First-principles data

SiBr4 on Si-terminated Mo5Si3(110) by rev-vdW-DF2 -> longest Br-Si bond length in the adsorbate 2.22 angstrom
SiBr2I2 on the silicon-terminated (021) surface of C49-phase TiSi2 (lattice parameters a < c < b) by rev-vdW-DF2 (remark: some starts fell apart, so it may be short-lived) -> longest Br-Si bond length in the adsorbate 2.23 angstrom, length of the Si–I bond in the adsorbed state 2.46 angstrom
SiBr4 adsorbed on Si-terminated ZrSi2(021) (axes c < a < b) by rev-vdW-DF2 -> longest Br-Si bond length in the adsorbate 2.23 angstrom